Simulation summary

[r2SCAN and r2SCAN+rVV10] CH4N3Rb (space group Pnma): ωLO,max = 3463 1/cm
[HSE06 hybrid DFT] Cu2 Li1 P2 Sm1 (space group P-3m1): σaa/τ at zero doping and T = 300 K = 54 ×10¹⁸ per Ω m s, σaa/τ at zero doping and T = 600 K = 56 ×10¹⁸ per Ω m s, σaa/τ at zero doping and T = 900 K = 60 ×10¹⁸ per Ω m s, intrinsic σ/τ along c at 300 K = 69 ×10¹⁸ per Ω m s, intrinsic σ/τ along c at 600 K = 71 ×10¹⁸ per Ω m s, intrinsic σ/τ along c at 900 K = 74 ×10¹⁸ per Ω m s